compound; symmetry; system; theory; remark; net p spin on the atom (in its PAW sphere) [electrons]
low quartz (SiO2); -; pair made of P on the Si site and an O monovacancy, charge 0, spin 1/2, about C1 symmetry, nucleus: O with 2 Si at 1.62 to 1.64 Å, 1.64 Å from the atom with the most spin; hybrid DFT (HSE06); -; 0.013
monoclinic HfO2; -; pair made of Al on the Hf site and N on the O site, charge +1, spin 1/2, on the O site with 3 Hf at a mean 2.08 Å, about C1 symmetry, nucleus: O with 1 N at 1.37 Å and 2 Hf at 2.06 to 2.18 Å, 1.37 Å from the atom with the most spin; hybrid DFT (HSE06); this charge is never the stable one; 0.125
tetragonal SrTiO3; I4/mcm, #140; Cu on the Ti site, charge -1, spin 1, about C1 symmetry, nucleus: O with 1 Ti at 1.88 Å, 1 Cu at 1.99 Å and 3 Sr at 2.65 to 2.73 Å, 1.99 Å from the atom with the most spin, mean of 3 alike; hybrid DFT (HSE06); some of the distortion may be the host's own; 0.103
α-Al2O3; R-3c, #167; pair made of C on the Al site and an Al monovacancy, charge +2, spin 2, about C1 symmetry, nucleus: O with 4 Al at 1.86 to 2.06 Å, 2.41 Å from the atom with the most spin; hybrid DFT (HSE06); the ground state is unsure; 0.148
beta-Si3N4; -; pair made of B on the Si site and P on the Si site, charge +1, spin 1/2, about C1 symmetry, nucleus: N with 1 B at 1.71 Å and 2 Si at 1.82 Å, with the most spin; hybrid DFT (HSE06); -; 0.494
InGaZnO4; P2/m; vacancy of Ga, Ga and Zn ordered in rows, charge 0, spin 1/2, about C1 symmetry, nucleus: O with 1 O at 1.32 Å and 1 In at 2.34 Å, part of the defect and with the most spin; hybrid DFT (HSE06); the state is in doubt; 0.432
rutile SnO2; P42/mnm; Ti on Sn's site, charge +1, spin 1/2, about C2v symmetry, nucleus: O with 2 Sn at 2.20 Å and 1 Ti at 2.21 Å, with the most spin; hybrid DFT (HSE06); -; 0.709
Si2N2O; Cmc2_1, #36; Sn on the Si site, charge -1, spin 1/2, about C1 symmetry, nucleus: N with 2 Si at 1.66 Å and 1 Sn at 2.07 Å, 2.07 Å from the atom with the most spin; hybrid DFT (HSE06); this charge is never the stable one; 0.098
rutile TiO2; P42/mnm; vacancy of O, charge 0, spin 1, about C1 symmetry, nucleus: O with 3 Ti at 1.87 to 2.03 Å, 2.03 Å from the atom with the most spin, the higher in isotropic coupling's size of 2 such; hybrid DFT (HSE06); -; -0.008
beta-Ga2O3; C2/m; F on O's site next to a vacancy of Ga, charge 0, spin 1, on the Ga site with 4 O at a mean 1.84 Å and the O site with 3 Ga at a mean 1.91 Å, about C1 symmetry, nucleus: O with 2 Ga at 1.98 Å, with the most spin; hybrid DFT (HSE06); -; 0.737
rutile GeO2; P4_2/mnm, #136; pair made of N on the O site and an O monovacancy, charge +2, spin 1/2, about C2v symmetry, nucleus: O with 3 Ge at 1.88 to 1.92 Å, 2.58 Å from the atom with the most spin, mean of 4 alike; hybrid DFT (HSE06); -; 0.020
wurtzite AlN; P63mc; interstitial C, charge 0, spin 1, about Cs symmetry, nucleus: N with 4 Al at 1.86 to 1.90 Å, 2.98 Å from the atom with the most spin, mean of 2 alike; hybrid DFT (HSE06); the ground state is unsure; 0.018